At the HSE06 level, FePt2 [I41/amd] (spins ferromagnetic) shows a V/N of 15 Å³ per atom.
At the r²SCAN+D3(BJ)-ATM level, MgZn₃Se₄ [Cm] (Cm order with 42% unlike pairs) shows a V/N of 23 Å³ per atom.
According to r2SCAN, Fe₇Ni [Pmmm] (-0.75% biaxial strain in the (001) plane) has a V/N of 12 Å³ per atom.
According to OFR2, ZnY₂Pd₃ [P4/mmm] has a V/N of 19 Å³ per atom.